DFT results

Compound	Symmetry	Functional	Result
YV2Ge2	I4/mmm	r²SCAN	Im ε_inter at ħω = 0.5 eV 27; Im ε_inter at ħω = 0.75 eV 27; Im ε_inter at ħω = 1 eV 23; Im ε_inter at ħω = 1.25 eV 23; Im ε_inter at ħω = 1.5 eV 23; Im ε_inter at ħω = 2 eV 23
La3AgAl3Sn2	P-62m	r²SCAN	Im ε_inter at ħω = 3 eV 16; Im ε_inter at ħω = 5 eV 6.5
La2CuIn7	P4mm	r²SCAN	Im ε_inter at ħω = 3 eV 15; Im ε_inter at ħω = 5 eV 5.0
Sr3ScTa2O9	P-3m1	r²SCAN	Im ε_inter at ħω = 3 eV 0.06; Im ε_inter at ħω = 5 eV 0.94
ScPdCuAl	F-43m	r²SCAN	Im ε_inter at ħω = 3 eV 7.1; Im ε_inter at ħω = 5 eV 8.1
Ti3Ga	I4/mmm	r²SCAN	Im ε_inter at ħω = 0.5 eV 56; Im ε_inter at ħω = 0.75 eV 47; Im ε_inter at ħω = 1 eV 40; Im ε_inter at ħω = 1.25 eV 33; Im ε_inter at ħω = 1.5 eV 26; Im ε_inter at ħω = 2 eV 26
Th7Ru3	P63mc	r²SCAN	Im ε_inter at ħω = 0.5 eV 152; Im ε_inter at ħω = 0.75 eV 99; Im ε_inter at ħω = 1 eV 72; Im ε_inter at ħω = 1.25 eV 54; Im ε_inter at ħω = 1.5 eV 42; Im ε_inter at ħω = 2 eV 27
Y4Ir3	R-3m	r²SCAN	Im ε_inter at ħω = 0.5 eV 37; Im ε_inter at ħω = 0.75 eV 25; Im ε_inter at ħω = 1 eV 27; Im ε_inter at ħω = 1.25 eV 32; Im ε_inter at ħω = 1.5 eV 28; Im ε_inter at ħω = 2 eV 18